Compound & Symmetry & Functional & Volume [Å³/atom] \\
\hline
intermetallic Mg$_{6}$ZnAl & Cmmm & r²SCAN & 20 \\
Ag4Zn2Ga5 & C2/m & GGA-PBEsol & 16 \\